{"formula": "W", "sg": "Im-3m, cubic", "case": "substitutional Zr (Zr(W))", "xc": "DFT-PBEsol", "remark": "this method missed its lab check", "relaxation volume [Å³]": 3.9, "slope of the formation energy with tensile biaxial strain in the (110) plane [meV/%]": -91, "slope of the formation energy with tensile strain under uniaxial stress along [100] [meV/%]": -35}
{"formula": "bare m-ZrO2(-111) surface", "case": "reacted trisilylamine (split into SiH3 (on O) and H6NSi2 (on Zr)), coverage 0.75 per nm²", "xc": "r2SCAN on r2SCAN+rVV10 geometries", "remark": "other products may be lower", "shift of the vacuum level by the adsorbate (relative to the adsorbate-free surface) [eV]": 0.00}
{"formula": "Si2N2O on (001) silicon", "case": "Si atom (bonded to 1 N at 1.76 Å and 3 Si at 2.30 to 2.35 Å; 1.1 Å into the Si from the interface) in a stack", "xc": "PBEsol ΔSCF on HSE06 geometries", "remark": "atoms' shifts narrowly missed their lab check; one small model of the interface; the frozen core made Si's shifts 12% too large in test molecules", "core-level Si 2p binding-energy shift (relative to the mean line inside the Si) [eV]": 0.34, "initial-state part of the Si 2p shift (relative to the mean line inside the Si) [eV]": 0.05, "final-state (screening) part of the Si 2p shift (relative to the mean line inside the Si) [eV]": 0.29}
{"formula": "the reaction Ru(cyclo[C(CHCH3)CHCHCHCH])(EtCp)* → Ru(EtCp)* + cyclo[C(CHCH3)CHCHCHCH]* on Al-terminated RuAl(100)", "xc": "optB88-vdW//rev-vdW-DF2", "remark": "the same calculation in rev-vdW-DF2 missed its lab check; a bond is so stretched that an adsorbate may be little more than its pieces", "activation barrier from the adsorbed reactant [eV]": 0.08}
{"formula": "amorphous In-Ga-Zn oxide (In:Ga:Zn = 1:2:1)", "case": "O atom (bonded to 2 Ga and 1 Zn; to 3 Ga without the defect; 2.30 Å from the defect) at an O vacancy (charge +2; the missing O was bonded to 3 Ga; nearest metals Ga at 2.0 Å, Ga at 2.1 Å, Ga at 2.2 Å, Zn at 2.7 Å and Zn at 3.1 Å)", "xc": "HSE06 on r2SCAN geometries", "remark": "such values missed their lab check; a learned potential made the glass", "quadrupole coupling C_Q of ¹⁷O [MHz]": 5.17}
{"formula": "(21-33) twin boundary in WC-type WC", "xc": "LAK + Landauer transport", "remark": "the same calculation in r2SCAN missed its lab check on pure metals' clean boundaries", "specific resistance [fΩ m²]": 6.17, "mean electron reflection probability [%]": 56.5, "Landauer conductance per area [×10¹⁵ S/m²]": 0.09144}
{"formula": "two-atom system of uncharged B and Ca in free space", "case": "lowest electronic state found, head-on collision, by centre-of-mass energy", "xc": "scalar-relativistic ωB97M-V", "remark": "not checked against measurements", "distance of closest approach (at 1000 eV) [Å]": 0.3022, "distance of closest approach (at 3000 eV) [Å]": 0.1758}
{"formula": "the gas-phase dissociative ionization e⁻ + AlMe3(AsH3) → AlMe2(AsH3)⁺ + CH3 + 2 e⁻", "xc": "r2SCAN-D4//ωB97X-D3(BJ)", "remark": "not checked against measurements", "thermochemical threshold energy at 0 K [eV]": 8.65}
{"formula": "bare GaN(0001)-2×2 surface with Ga adatoms", "case": "reaction N2H4(g) → N2H3* + H* (dissociative adsorption; N2H3 goes to the Ga rest atom and H to the Ga adatom) at an adatom and the nearest rest atom (bare Ga and bare Ga), 1.05 nm² cell", "xc": "transition-state theory on r2SCAN+rVV10", "remark": "this method missed its lab check on barriers", "log10 of the rate constant of crossing the barrier in s⁻¹ (from the adsorbed state, 700 °C)": 8.5, "log10 of the rate constant of crossing the barrier in s⁻¹ (from the adsorbed state, 900 °C)": 9.4, "log10 of the rate constant of crossing the barrier in s⁻¹ (from the adsorbed state, 1100 °C)": 10.0}
{"formula": "TiSi2", "sg": "Fddd, orthorhombic", "case": "free-standing [010] nanowire (d = 0.81 nm), with a the shortest axis and c the longest, 30 atoms per repeat, as Ti10Si20", "xc": "DFT-r2SCAN", "remark": "partly reconstructed from the ideal cut; magnetic here, unlike the bulk, perhaps spuriously", "mean change in bond length on relaxing from the ideal cut [%]": -1.1, "largest distance between nuclei across the wire [Å]": 7.5}
{"formula": "wurtzite GaN with Mg on 6.25% of the cation sites and Mo on 2.08% of the cation sites", "case": "stress-free, one quasi-random Ga44Mg3MoN48 cell", "xc": "DFT-HSE06", "remark": "this method missed its lab check", "calculated band gap (counting any defect levels) [eV]": 2.20}
{"formula": "amorphous SiO2 with 4.1 OH/nm²", "case": "reaction C5H9O2* + H2 → tBuCOOH + H* at a full inhibitor layer of pivalic acid (bound by tBuCOOH + OH* → C5H9O2* + H2O; 2.8 per nm²), 1.45 nm² cell, gas at 10 Pa", "xc": "transition-state theory on optB88-vdW//r2SCAN+rVV10", "remark": "r2SCAN+rVV10 missed its lab check on layers' densities and losses; one patch of a glass that a learned potential made; the loss may only thin the layer; the slab has a lower form", "log10 of the net rate per site in s⁻¹, ignoring competing reactions (150 °C)": -18.9, "log10 of the net rate per site in s⁻¹, ignoring competing reactions (250 °C)": -14.8, "log10 of the net rate per site in s⁻¹, ignoring competing reactions (350 °C)": -12.1, "log10 of the net rate per site in s⁻¹, ignoring competing reactions (450 °C)": -10.1}
{"formula": "amorphous InGaZnO4", "case": "O atom (bonded to 3 In; 2.87 Å from the defect) at interstitial H (charge -1; as H on metal; nearest metals Ga at 1.7 Å, Zn at 1.8 Å, Ga at 2.9 Å, Zn at 2.9 Å and Ga at 3.2 Å)", "xc": "HSE06 on r2SCAN geometries", "remark": "such values missed their lab check; a learned potential made the glass; usually not the lowest form at this charge", "quadrupole coupling C_Q of ¹⁷O [MHz]": 5.16}
{"formula": "bare (0001)-oriented cobalt surface", "case": "surface Co atom (bonded to 9 Co, and to C and W of the adsorbate; level with the adsorbate-free surface's top heavy atom; one of 2 alike) beside reacted W(CO)6 (split into C5O5W (on Co) and CO (on Co)), coverage 1.19 per nm²", "xc": "PBEsol ΔSCF on r2SCAN+rVV10 geometries", "remark": "its lab check passed, but had no case like this; its calibration, in a metal, may not carry over; other products may be lower; about the mean of a spin-split line", "core-level Co 2p3/2 binding energy (from the Fermi level, calibrated to one measured line) [eV]": 778.36}
{"formula": "hydroxylated monoclinic HfO2(-111), with 2.3 terminal OH and 2.3 bridging OH per nm²", "case": "surface Hf atom (bonded to 6 O, and to O of the adsorbate; 1.8 Å below the adsorbate-free surface's top heavy atom; one of 2 alike) beside reacted hexafluoroacetylacetone (enol) (split into C5HF6O2 (on Hf) and H (on O)), coverage 0.76 per nm²", "xc": "PBEsol ΔSCF on r2SCAN+rVV10 geometries", "remark": "its lab check passed, but had no case like this; other products may be lower; less sure for a transition metal in a compound", "core-level Hf 4f7/2 binding-energy shift (relative to the substrate's own line) [eV]": 0.14}
{"formula": "amorphous Ga2O3", "case": "O atom (bonded to 3 Ga; 3.89 Å from the defect) at an O vacancy (charge +2; the missing O was bonded to 2 Ga; nearest metals Ga at 2.4 Å, Ga at 2.7 Å, Ga at 3.0 Å, Ga at 3.3 Å and Ga at 3.5 Å)", "xc": "DFT-r2SCAN", "remark": "such values missed their lab check; a learned potential made the glass", "quadrupole coupling C_Q of ¹⁷O [MHz]": 5.08, "field-gradient asymmetry η": 0.67}
{"formula": "amorphous In-Ga oxide (In:Ga = 1:2)", "case": "Ga atom (bonded to 5 O; to 6 O without the defect; 3.71 Å from the defect) at an O vacancy (charge 0; the missing O was bonded to 1 In and 2 Ga; nearest metals Ga at 1.4 Å, Ga at 2.0 Å, In at 2.1 Å, Ga at 3.4 Å and Ga at 3.4 Å)", "xc": "HSE06 on r2SCAN geometries", "remark": "such values missed their lab check; a learned potential made the glass; the sign means little, as η is near 1", "quadrupole coupling C_Q of ⁷¹Ga [MHz]": 16.2}
{"formula": "amorphous Ga-Zn oxide (Ga:Zn = 1:1)", "case": "O atom (bonded to 2 Ga and 1 Zn at 1.81 to 1.98 Å), defect-free, quenched sample 1", "xc": "r2SCAN with semicore states", "remark": "such values missed their lab check; a learned potential made the glass", "quadrupole coupling C_Q of ¹⁷O [MHz]": 4.86}
{"formula": "alpha-Al2O3", "sg": "R-3c", "case": "Au on Al's site, in its lowest form at each charge", "xc": "DFT-HSE06", "remark": "the supercell may bias an open shell's anisotropy; not checked against measurements", "change in formation energy at a hydrostatic volume change of -1.5% (charge -1, Fermi level at the valence band top) [meV]": 331, "change in formation energy at a hydrostatic volume change of +1.5% (charge -1, Fermi level at the valence band top) [meV]": -323, "change in formation energy at -2% biaxial strain in the (001) plane (charge -1, Fermi level at the valence band top) [meV]": 711, "change in formation energy at +2% biaxial strain in the (001) plane (charge -1, Fermi level at the valence band top) [meV]": -907, "change in formation energy at -1% strain under uniaxial stress along [100] in the most favourable orientation (charge -1, Fermi level at the valence band top) [meV]": 89, "change in formation energy at +1% strain under uniaxial stress along [100] in the most favourable orientation (charge -1, Fermi level at the valence band top) [meV]": -196}
{"formula": "amorphous In-Ga-Zn-O (In:Ga:Zn = 3:2:1)", "case": "In atom (bonded to 5 O; 3.45 Å from the defect) at an O vacancy holding one H (charge -1; as H on metal; the missing O was bonded to 2 In and 2 Ga; nearest metals Ga at 2.0 Å, In at 2.1 Å, In at 2.2 Å, Ga at 2.2 Å and In at 3.5 Å)", "xc": "LAK on r2SCAN geometries", "remark": "such values missed their lab check, which had only other elements; a learned potential made the glass; metals trap two of the electrons, and in HSE06 such forms are almost never as stable as charge +1", "quadrupole coupling C_Q of ¹¹⁵In [MHz]": -91}
{"formula": "amorphous In-Ga-Zn-O (In:Ga:Zn = 5:1:6)", "case": "H atom (neighbours Zn at 1.78 Å (which has 4 O), Zn at 1.91 Å (4 O), In at 2.09 Å (5 O), Zn at 2.15 Å (5 O); nearest O at 2.14 and 2.27 Å) with the most spin in its sphere at interstitial H (charge 0; as H on metal; nearest metals Zn at 1.8 Å, Zn at 1.9 Å, In at 2.1 Å, Zn at 2.1 Å and In at 3.2 Å)", "xc": "LAK on r2SCAN geometries", "remark": "a learned potential made the glass; the structure isn't a minimum in HSE06; this form is never the stable one in HSE06", "isotropic ¹H hyperfine coupling [MHz]": 674, "principal ¹H hyperfine value (smallest in size) [MHz]": 670, "principal ¹H hyperfine value (middle in size) [MHz]": 674, "principal ¹H hyperfine value (largest in size) [MHz]": 677}
{"formula": "Cl on O's site in a stack of monoclinic HfO2(001) between TaC(001) electrodes", "case": "2.3 Å from the electrode's outer plane at interface 1, at a site bonded to 2 Hf + 1 Ta, 7.5×10¹³ per cm²", "xc": "DFT-HSE06", "remark": "one site in one model; another form of the defect shifts it differently; includes a wider rearrangement of the stack; only its sign was checked against measurements", "shift of the electron barrier (positive if the effective work function rises) [eV]": 0.40}
{"formula": "reaction 5 MoO2Br2(g) + 18 SiHCl3(g) + 18 H2(g) → Mo5Si3(s) + 5 SiBr2(g) + 10 SiO(g) + 54 HCl(g)", "xc": "CCSD(T) with measured sublimation enthalpies and rev-vdW-DF2's formation energy of the solid", "reaction enthalpy at 298 K [eV]": 49.19}
{"formula": "β2(2×4) GaAs (001) slab with an otherwise bare surface", "case": "reaction H2(g) + CH3* → H* + CH4(g) (exchange with a surface group; the molecule's H atom bonds to the surface group's C atom, and the rest of the molecule stays on the surface) at a surface Ga atom at the trench's edge, a neighbouring As bears H, 2.55 nm² cell", "xc": "rev-vdW-DF2//r2SCAN+rVV10", "remark": "not checked against measurements", "activation barrier (from the adsorbed state) [eV]": 2.23, "transition-state energy (relative to the separated reactants) [eV]": 2.17, "reverse barrier (from the adsorbed products) [eV]": 2.58, "overall barrier (largest rise from any state to a later one, desorption included) [eV]": 2.23}
{"formula": "a Ga dangling bond (backed by two As and one O) near the interface of Al2O3 on Ga-terminated GaAs(001)", "case": "0.5 Å into the GaAs from interface 2, the lower cation-terminated (001) face of GaAs against Al2O3, total charge 0, reaction: Ga• + H2O → Ga-OH + H", "xc": "RPBE + transition-state theory with a kT/h prefactor", "remark": "one path at one site in one model; the released atom ends up bonded, not free; the products have a lower arrangement; not checked against measurements", "log10 of the zero-point-corrected reverse rate per second (at 125 °C)": 10.0, "log10 of the zero-point-corrected reverse rate per second (at 400 °C)": 11.4}
{"formula": "L12 ScPd3", "sg": "Pm-3m", "case": "r2SCAN structure", "xc": "LAK + Boltzmann transport with a constant mean free path", "remark": "not checked against measurements", "transverse orbital magnetoresistance Δρ/ρ (averaged over three axes, with field times mean free path at 100 T nm) [%]": 0.71, "transverse orbital magnetoresistance Δρ/ρ (averaged over three axes, with field times mean free path at 1000 T nm) [%]": 21, "longitudinal orbital magnetoresistance Δρ/ρ (averaged over three axes, with field times mean free path at 100 T nm) [%]": 0.25, "longitudinal orbital magnetoresistance Δρ/ρ (averaged over three axes, with field times mean free path at 1000 T nm) [%]": 8.5}
{"formula": "CH3CHCH2* formation via H* + Pt(CH2CHCH2)* → CH3CHCH2* + Pt* on silicon-terminated PtSi(011) (axis convention b < a < c)", "xc": "r2SCAN+rVV10//rev-vdW-DF2", "remark": "the same calculation in rev-vdW-DF2 missed its lab check; the saddle is mainly another motion than the bond's breaking", "activation barrier from the separately adsorbed reactants [eV]": 1.71}
{"formula": "electron-impact dissociative attachment of TiF4(PH3) gas forming TiF3(PH3) and F⁻", "xc": "B2GP-PLYP-D3(BJ)//ωB97X-D3(BJ)", "remark": "not checked against measurements", "thermochemical threshold energy at 0 K [eV]": 2.12}
{"formula": "an extra Al atom in amorphous InGaZnO4", "case": "charge +3, Fermi level at mid-gap, mean over cells' lowest sites", "xc": "HSE06 on r2SCAN geometries", "remark": "not checked against measurements; a learned potential made the glass", "solution energy (against a free Al atom) [eV]": -10.85}
{"formula": "orthorhombic antipolar HfO2 (space group No. 61, Pbca) containing cadmium on 3.12% of its cation sites and charge-balancing oxygen vacancies on 1.56% of its O sites", "case": "stress-free, one quasi-random Hf31CdO63 cell", "xc": "DFT-r2SCAN", "remark": "not checked against measurements", "shortest edge of the pseudocubic cell [Å]": 5.008, "middle edge of the pseudocubic cell [Å]": 5.082, "longest edge of the pseudocubic cell [Å]": 5.234}
{"formula": "an isolated pair of neutral H and Fe atoms", "case": "lowest electronic state found, relative to the separate atoms", "xc": "scalar-relativistic CCSD(T)", "remark": "not checked against measurements; less sure, as one determinant describes the pair poorly", "interaction energy (1.1 Å apart) [eV]": 0.763, "interaction energy (1.2 Å apart) [eV]": -0.373, "interaction energy (1.3 Å apart) [eV]": -1.057}
{"formula": "the gas-phase dissociation TaCl2(NH2)⁺ → TaCl(NH2) + Cl⁺", "xc": "ωB97M-V//ωB97X-D3(BJ)", "remark": "not checked against measurements; a ground state's spin is unsure; spin-contaminated", "dissociation energy at 0 K [eV]": 10.87}